Compound  Symmetry  Theory  Result
monoclinic Rb₃Ce₂SnS₆  C2/m  HSE06  sizes of the largest moments within atomic spheres (Ce) 0.98 μB; sizes of the largest moments within atomic spheres (Sn) 0.19 μB
orthorhombic La₄O₃Br₄  Pmm2  r2SCAN  electron density of states mass 1.4 m_e; effective density of conduction states at 300 K 4.4e+19 per cm³; distance to the next conduction band 0.23 eV; hole mass 4.8 m_e; hole density of states mass 3.8 m_e; effective density of valence states at 300 K 1.9e+20 per cm³
B2 YZn  -  r2SCAN  colour CIELAB (L*) 76; colour CIELAB (a*) 1; colour CIELAB (b*) 0.00; colour CIELAB (C*) 1
TlCaPuBr6  P-31c  r2SCAN+rVV10 shifted to the HSE06 gap  refractive index at long wavelengths 1.77; electronic permittivity 3.15; refractive index at 589 nm 1.81; birefringence at long wavelengths 0.022; birefringence at 589 nm 0.023; Abbe number 36